Calculated properties

Q: What does ωB97M-V//r²SCAN+rVV10 give for gaseous GaF2(CH3) (remark: only r2SCAN+rVV10 has a lab check's verdict)?
A: The energy of dimerization per dimer, negative for a bound dimer is -1.78 eV.

Task: estimate the ωB97M-V//ωB97X-D3(BJ) result for the gas-phase dissociative ionization e⁻ + IrCp(C4H6) → IrCp + 1,3-C4H6⁺ + 2 e⁻ (ligand: butadiene) (remark: not checked against measurements).
Answer: 0 K thermochemical limit for the reaction 13.40 eV

Task: estimate the r²SCAN + T-matrix result for a zirconium substitutional on carbon in 3C-carborundum (q = +2, Zr displaced from the lattice site on relaxation, similar to a vacancy–interstitial complex) (remark: not checked against measurements; the defect's scattering is probably a little low; a weak resonance can come from the cell's size).
Answer: ν$_{res}$ for phonon scattering 5.0 THz

Task: estimate the r²SCAN+rVV10 result for the reaction O-H* + MoCl5 → O-MoCl4* + HCl at a full inhibitor layer of ethanethiol (bound by EtSH + OH* → C2H5S* + H2O; 4.5 per nm²) on amorphous Al2O3 with 7.2 OH per nm² (1.11 nm² cell) (remark: not checked against measurements; an unconfirmed saddle; one patch of a glass that a learned potential made; the slab has a lower form).
Answer: E$_{TS}$ relative to the separated reactants 0.91 eV, E$_{a}$ from the adsorbed state 2.11 eV and shift of the transition-state energy by the inhibitor, inhibited less uninhibited surface, each at its best site 2.23 eV

Q: What does ωB97M-V//r²SCAN+rVV10 give for the reaction [C4H9O3P]H* + HfCp(NMe2)3 → [C4H9O3P]Hf(C5H5)(NMe2)2* + HNMe2 (HfCp(NMe2)3 = (cyclopentadienyl)tris(dimethylamido)hafnium) at a full inhibitor layer of butylphosphonic acid (bound by BuPO3H2 + OH* → PC4H10O3* + H2O; 3.4 per nm²) on a-SiO$_{2}$ (4.1 OH/nm²) (1.45 nm² supercell) (remark: not checked against measurements; one patch of a glass that a learned potential made; the slab has a lower form)?
A: The ΔE, separated reactants → adsorbed products is -2.37 eV and the ΔE$_{rxn}$ (separated reactants → separated products) is -1.70 eV.

Q: What does PBE0-D3(BJ)/SMD//B3LYP-D4 give for the Ge–O bond-breaking reaction between HF and Ge(OH)$_{3}$-OH with participation of H$_{3}$O⁺ under aqueous conditions (3 extra explicit H2O, [preassociated etchant] = 1 M, associative mechanism) (remark: this method missed its lab check; the change with temperature is unreliable)?
A: The lg(k/s⁻¹) per bond from Eyring theory at 80 °C and c(preassociated etchant) = 1 mol/L is 5.5.

Task: estimate the LAK on r²SCAN geometries result for an O atom (bonded to 3 In at 2.09 to 2.23 Å) in melt-quenched amorphous InGaZnO$_{4}$ (quench rate 270 K/ps) (quenched structure 4, no defects) (remark: such values missed their lab check; a learned potential made the glass).
Answer: ¹⁷O C_Q 3.38 MHz

Q: What does r2SCAN meta-GGA give for an interstitial O atom at the Σ5 (210)[001] symmetric tilt boundary of L1₂ Al$_{3}$Sc (1 solute atom per 1.12 nm²) (remark: not checked against measurements)?
A: The free-surface minus interface segregation energy per solute atom (Rice-Wang, negative = embrittling), with the solute at its as-cleaved surface site is 0.27 eV, the change in work of separation per area, solute retained at the site exposed by cleavage is 0.04 J m-2 and the ΔE$_{seg}$,FS of an interstitial solute from bulk Al$_{3}$Sc, no solute repositioning after cleavage (negative if bound) is -0.45 eV.

Task: estimate the r²SCAN+rVV10 result for isolated V atom on a suspended pristine 1T-TiS$_{2}$ monolayer (relaxed adsorption geometry) (remark: the spin state depends on the k-mesh).
Answer: Hirshfeld-partitioned spin magnetization on V 2.29 μ_B and total spin moment M$_{tot}$ 1.03 μ_B

Q: What does RPBE//rev-vdW-DF2 give for the reaction cyclo[CH(SiH)CHCHCHCH]* → cyclo[CH(Si)CHCHCHCH]* + H* on Si-terminated PtSi(011) (axes b < a < c) (remark: not checked against measurements)?
A: The energy of reaction with all species adsorbed separately is -0.36 eV.

Q: What does r²SCAN + defect scattering theory give for a silver substitutional on silicon in titanium disilicide (Fddd) (a < b < c axis setting) (remark: not checked against measurements)?
A: The average residual resistivity per at.% over crystal directions, dilute limit is 21.6 μΩ cm per at.%, the dρ_0,a/dc (c → 0) is 20.2 μΩ cm per at.%, the Δρ$_{0}$,b/c in the dilute limit is 20.8 μΩ cm per at.% and the Δρ$_{0}$,c per at.% in the dilute limit is 23.9 μΩ cm per at.%.

Task: estimate the PBE0-D3(BJ)//ωB97X-D3(BJ) result for the gas-phase dissociative ionization e⁻ + RuMe(CO)2 → Ru(CO)2 + CH3⁺ + 2 e⁻ (remark: not checked against measurements).
Answer: 0 K thermochemical limit for the reaction 12.23 eV

Q: What does r²SCAN+rVV10 give for perovskite (BaTiO$_{3}$)_8 containing 6 substitutional Ca at Ba positions (one special quasirandom structure, stress-free, space group P42mc) (remark: not checked against measurements)?
A: The greatest distance of any O atom from its ideal site is 0.40 angstrom.

Q: What does a collision-limit estimate on ωB97M(2)//PBE0-D3(BJ) give for the gas-phase reaction BCl2(NiPr2) → BCl2 + NiPr2 (remark: not checked against measurements)?
A: The maximum possible log10 k∞ at 200 °C, k∞ in s⁻¹ is -36.4, the maximum possible log10 k∞ at 300 °C, k∞ in s⁻¹ is -26.5 and the maximum possible log10 k∞ at 400 °C, k∞ in s⁻¹ is -19.5.

Task: estimate the RPBE result for a 2-atom Ag cluster on bare WC(0001), ending in W (lowest form found, unreacted with the surface) (remark: the same calculation in r2SCAN+rVV10 missed its lab check).
Answer: island binding energy per atom with respect to well-separated adatoms (> 0 if bound) -0.07 eV, dissociation energy for loss of one atom as an isolated adatom -0.14 eV, energy per metal atom referenced to the bulk phase of the metal -0.09 eV and average binding energy per atom of the supported cluster, free-atom reference (positive = bound) 2.11 eV

Q: What does ωB97M-V//ωB97X-D3(BJ) give for the gas-phase dissociative ionization e⁻ + MnOF2 → MnF2 + O⁺ + 2 e⁻ (remark: not checked against measurements; the double hybrid and the other functionals disagree)?
A: The 0 K thermochemical limit for the reaction is 16.23 eV.

Q: What does r²SCAN-D4//ωB97X-D3(BJ) give for the gas-phase dissociation iPr-fmd → CH3CHNCHNCH(CH3)2 + CH3 (parent molecule: the neutral radical of the N,N'-diisopropylformamidinato ligand) (remark: not checked against measurements)?
A: The BDE(0 K) is 1.12 eV.

Task: estimate the HSE06 hybrid DFT result for a native arsenic interstitial in zinc-blende gallium monoarsenide (F$\bar{4}$3m) (lowest-energy configuration for each charge state).
Answer: charge-state -1 relaxation volume, Fermi level pinned to the valence band edge 27.6 Å³, relaxation volume in charge state -1 with the Fermi level at the conduction band minimum 8.8 Å³, (dE_f/dε_∥)_min over orientations, (001) biaxial strain, tension positive, q = -1, E$_{F}$ = E$_{VBM}$ -216 meV/%, upper bound over defect orientations of the formation energy change per unit tensile biaxial strain in the (001) plane, charge -1, Fermi level at VBM -61 meV/%, strain sensitivity of the defect formation energy under [110] uniaxial tensile stress, signed minimum over orientations (q = -1, Fermi level at VBM) -106 meV/% and strain coefficient of the formation energy (tension positive) for uniaxial loading along [110] with free lateral relaxation, most positive over orientations, charge -1, Fermi level at E$_{V}$ -30 meV/%

Q: What does scalar-relativistic r²SCAN give for a single gas-phase pair of neutral Se and Re atoms (lowest state found, positive when the dipole vector (− to +) points toward Re)?
A: The dipole moment at R = 0.8 Å is -2.80 D, the dipole moment at R = 0.9 Å is -2.18 D, the dipole moment at R = 1 Å is -1.47 D, the dipole moment at R = 1.1 Å is -2.57 D, the dipole moment at R = 1.2 Å is -1.81 D and the dipole moment at R = 1.3 Å is -0.97 D.

Task: estimate the r²SCAN+rVV10 result for acetic acid adsorbed on a free monolayer of WSe2 (coverage 0.66 per nm², intact).
Answer: shortest nonbonded H···Se distance between adsorbate H and surface Se 3.07 angstrom, maximum change in C–O bond length upon adsorption 0.003 angstrom, maximum change in C–H bond length upon adsorption 0.001 angstrom and maximum change in O–H bond length upon adsorption 0.001 angstrom

Task: estimate the r²SCAN+rVV10 result for AlEt3 adsorbed on Si(100)-(2×1), with one Cl on each dimer atom (non-dissociative adsorption, θ = 0.85 nm⁻²) (remark: at best metastable, as a reacted form is lower in r2SCAN+rVV10).
Answer: shortest interfacial Al-Cl bond, adsorbate Al to substrate Cl 2.91 angstrom and maximum change in Al–C bond length upon adsorption 0.010 angstrom

Q: What does transition-state theory on HSE06-D3(BJ)//r²SCAN+rVV10 give for benzoic acid adsorbed on amorphous Si3N4 with 4.3 NH2 and 4.3 NH per nm² (1.16 nm² cell, gas at 10 Pa) (remark: not checked against measurements; one patch of a glass that a learned potential made; the slab has a lower form)?
A: The log10 of the fractional coverage of physisorbed or chemisorbed intact molecules in equilibrium with the gas at 250 °C, not counting reactions is -2.5.

Task: estimate the PBE0-D3(BJ)//ωB97X-D3(BJ) result for gaseous MoCl2(NH2)⁻ (quintet, anion of: amidodichloromolybdenum).
Answer: quintet-to-triplet electronic energy change 0.52 eV

Q: What does B2GP-PLYP-D3(BJ)//ωB97X-D3(BJ) give for the dissociation of TeO$_{2}$Cl$_{2}$ into TeO$_{2}$Cl and Cl in the gas phase (remark: not checked against measurements)?
A: The BDE(0 K) is 2.31 eV.

Task: estimate the r²SCAN+rVV10 on rescaled rev-vdW-DF2 geometries result for the (100) face of rhodium with one titanium atom incorporated substitutionally in its first atomic layer (remark: the same calculation in rev-vdW-DF2 missed its lab check on pure metals).
Answer: E$_{f}$(Ti_Rh) with respect to solid Ti and Rh -2.20 eV and impurity segregation energy, E(this site) − E(same site type 3.7 Å deep) 0.15 eV

Task: estimate the HSE06 on r²SCAN+rVV10 geometries result for wurtzite AlN doped with 27.1% Sc on the cation sites ((0001)-oriented film at +1% biaxial strain, single Al$_{35}$Sc$_{13}$N$_{48}$ special quasirandom structure, lowest unconstrained polarization-switching path found for 48 formula units) (remark: not checked against measurements).
Answer: ferroelectric switching barrier 63.3 meV per formula unit

Q: What does r²SCAN-D4//ωB97X-D3(BJ) give for the gas-phase dissociative ionization e⁻ + BMe2(PH3) → BMe2 + PH3⁺ + 2 e⁻ (remark: not checked against measurements)?
A: The 0 K thermochemical limit for the reaction is 10.68 eV.

Task: estimate the LAK on r²SCAN geometries result for a Zn atom (bonded to 5 O; 3.88 Å from the defect) at interstitial H (charge -1; as H on metal; nearest metals In at 1.7 Å, In at 2.1 Å, Zn at 2.9 Å, Ga at 3.0 Å and In at 3.1 Å) in a-In–Ga–Zn–O with cation ratio In:Ga:Zn = 4:2:3 (remark: such values missed their lab check; a learned potential made the glass; usually not the lowest form at this charge).
Answer: nuclear quadrupole coupling constant C_Q of ⁶⁷Zn -10.3 MHz

Task: estimate the HSE06 hybrid DFT result for a vacant silicon site in zinc-blende GeSi (F$\bar{4}$3m) (an ordered alloy, charge -3, spin 1/2, about C2v symmetry, nucleus: Si with 4 Ge at 2.40 Å, 6.23 Å from the atom with the most spin, mean of 4 alike).
Answer: site spin magnetisation (Voronoi-cell integration) 0.008 electrons, atomic s spin population ρ$_{s}$ (PAW sphere) 0.001 electrons and p-orbital spin population in the atom's PAW sphere 0.003 electrons

Q: What does r2SCAN meta-GGA give for Ge on Co's site in CoSi2 (Fm-3m)?
A: The Bader charge on Ge is -0.90 e, the magnetic moment on the Ge atom is 0.0 μ_B, the V$_{rel}$ is 10.4 Å³ and the shortest germanium-silicon distance is 2.50 angstrom.

Task: estimate the transition-state theory on optB88-vdW//r²SCAN+rVV10 result for the reaction N-H* + HfCp2Cl2 → N-Hf(C5H5)Cl2* + CpH (with that N pulled off the surface, so that the unit has no bond to the surface; HfCp2Cl2 = dichlorobis(cyclopentadienyl)hafnium) on AlN(0001) with a mixed 3:1 NH$_{2}$:NH$_{3}$ termination, one group on every top Al atom (at a gas pressure of 10 Pa, in a 1.00 nm² simulation cell) (remark: r2SCAN+rVV10 missed its lab check on sticking probabilities; a higher saddle may lie on the way; a lower path may exist; the polar slab has an unscreened field; with estimated vibrations).
Answer: lg(k/s⁻¹) for the reaction starting from the adsorbed state, 250 °C -13.0

Task: estimate the HSE06 on r²SCAN+rVV10 geometries result for polar orthorhombic (Pca21) ZrO2 with Lu on 6.25% of the cation sites and Nb on 6.25% of the cation sites (stress-free, one quasi-random Zr28Lu2Nb2O64 cell, lowest unconstrained path found for polarization reversal in 32 formula units).
Answer: theoretical E$_{g}$ (at the transition state) 4.86 eV